Simulation summary

Within r2SCAN, Sc₃CoAl [P6₃/mmc, hexagonal] is found to have a density of 3.662 g/cm3, a mean nearest-neighbour (NN) spacing of 2.594 Å, a lattice parameter a of 6.826 Å, a c lattice constant of 4.962 Å and an average of the 12 shortest interatomic distances from the Al site of 3.240 Å. Within r2SCAN, Sc₂InSe [R3m, rhombohedral] is found to have a density of 5.200 g/cm3, a mean nearest-neighbour (NN) spacing of 2.776 Å, a lattice parameter a of 3.652 Å, a c lattice constant of 23.54 Å and an average of the 6 shortest interatomic distances from the Se site of 2.674 Å. TaCo [Immm, orthorhombic] was studied in r2SCAN, where its density equals 14.07 g/cm3, its mean nearest-neighbour (NN) spacing equals 2.489 Å, its lattice parameter a equals 3.303 Å, its unit cell dimension b equals 3.784 Å, its c lattice constant equals 13.59 Å and its shortest interatomic distance involving Co equals 2.480 Å. Within HSE06, ScInB₂O₆ [R3̄, rhombohedral] is found to have a density of 4.498 g/cm3, a mean nearest-neighbour (NN) spacing of 1.529 Å, a lattice parameter a of 4.793 Å, a c lattice constant of 15.44 Å and an average of the 6 shortest interatomic distances from the In site of 2.177 Å. Pt₄Mg₃Al [I4/mmm, tetragonal] was studied in r2SCAN, where its density equals 12.08 g/cm3, its mean nearest-neighbour (NN) spacing equals 2.687 Å, its lattice parameter a equals 4.148 Å, its c lattice constant equals 14.06 Å and its average of the 12 shortest interatomic distances from the Mg site equals 2.804 Å. Hf₂Zr₂TiSe₁₀ [R3m, rhombohedral] was studied in r2SCAN, where its density equals 6.991 g/cm3, its mean nearest-neighbour (NN) spacing equals 2.647 Å, its lattice parameter a equals 4.964 Å, its c lattice constant equals 45.99 Å and its avg. 1NN shell distance (Se site) equals 2.976 Å. Within r2SCAN, rock-salt CdTe [Fm-3m] (+1.6% uniaxial strain along [001]) is found to have a density of 7.023 g/cm3, a mean nearest-neighbour (NN) spacing of 3.030 Å, a minimum first-shell distance around Te of 3.030 Å, a longest Te–X distance (X = first-shell neighbor) of 3.091 Å and an average lateral strain of -0.408 %. Experiment gives unstrained CdTe (cubic, F-43m) a density of 5.85 g/cm³. Within r2SCAN, Nb₄RuAlC₂ [P6̄m2, hexagonal] is found to have a density of 7.665 g/cm3, a mean nearest-neighbour (NN) spacing of 2.339 Å, a lattice parameter a of 3.091 Å, a c lattice constant of 13.71 Å and an average of the 3 shortest interatomic distances from the Nb site of 2.182 Å. Within PBEsol, K₂NaFeBr₆ [Fm3̄m, cubic] (remark: not the ground state) is found to have a density of 3.484 g/cm3, a mean nearest-neighbour (NN) spacing of 2.798 Å, a lattice parameter a of 10.67 Å and an average of the 12 shortest interatomic distances from the K site of 3.774 Å. germanium disulfide (GeS₂) [Ibam, orthorhombic] was studied in PBEsol, where its density equals 2.757 g/cm3, its mean nearest-neighbour (NN) spacing equals 2.234 Å, its lattice parameter a equals 6.688 Å, its unit cell dimension b equals 8.386 Å, its c lattice constant equals 5.875 Å and its average of the 3 shortest interatomic distances from the S site equals 2.611 Å. As measured, GeS2 (phase not stated) has a density of 2.942 g/cm³. HfTiSi [P4/nmm, tetragonal] was studied in r2SCAN, where its density equals 7.953 g/cm3, its mean nearest-neighbour (NN) spacing equals 2.628 Å, its lattice parameter a equals 3.843 Å, its c lattice constant equals 7.193 Å and its average of the 8 shortest interatomic distances from the Hf site equals 2.762 Å. zinc-blende CdS [F-43m] was studied in r2SCAN, where its density equals 4.711 g/cm3, its mean nearest-neighbour (NN) spacing equals 2.548 Å, its lattice parameter a equals 5.884 Å and its average of the 4 shortest interatomic distances from the S site equals 2.548 Å. Experiment gives it a density of 4.82 g/cm³ (cubic) and a = 5.825 Å (zincblende, 298 K). Within r2SCAN, La₄Pd₃Rh [Cm, monoclinic] (Cc order) is found to have a density of 8.078 g/cm3, a mean nearest-neighbour (NN) spacing of 2.984 Å, a lattice parameter a of 11.84 Å, a unit cell dimension b of 9.068 Å, a c lattice constant of 3.973 Å and a β angle of the conventional unit cell of 109.6 deg. Within r2SCAN, ordered Hg₀.₆Cd₀.₄S [R3̄m, rhombohedral] is found to have a density of 7.846 g/cm3, a mean nearest-neighbour (NN) spacing of 2.742 Å, a lattice parameter a of 3.894 Å, a c lattice constant of 47.72 Å and an average of the 6 shortest interatomic distances from the S site of 2.754 Å. Within r2SCAN, YRu2Hg3 [P6/mmm] is found to have a density of 11.96 g/cm3, a mean nearest-neighbour (NN) spacing of 2.869 Å, a lattice parameter a of 5.592 Å, a c lattice constant of 4.575 Å and an average of the 8 shortest interatomic distances from the Hg site of 2.798 Å. Within r2SCAN, ZrRhPdAg [Pmmm, orthorhombic] is found to have a density of 10.40 g/cm3, a mean nearest-neighbour (NN) spacing of 2.755 Å, a lattice parameter a of 3.727 Å, a unit cell dimension b of 4.059 Å, a c lattice constant of 4.309 Å and an average of the 12 shortest interatomic distances from the Ag site of 2.855 Å.